{"formula": "Cd3S2Se", "sg": "Fdd2", "case": "(010) surface, 6.3 Å film", "xc": "HSE06", "surface energy γ [J/m^2]": 0.38}
{"formula": "MnPd4Cu4", "case": "(110) film, about 11 Å thick (on the ordered crystal's own axes), with Au for the outermost Cu", "xc": "r²SCAN", "magnetic moment per atom [μB per atom]": 0.51}
{"formula": "Nb5Au", "sg": "P-1, no. 2", "xc": "GGA-PBEsol", "volume [Å³/atom]": 17.5}
{"formula": "SrYGa", "sg": "P4/nmm, no. 129", "case": "neutral Y-on-Sr antisite, 24-atom supercell", "xc": "r²SCAN", "mean density of states in a window of roughly ±0.4 eV centred on E_F [states/eV per atom]": 0.523}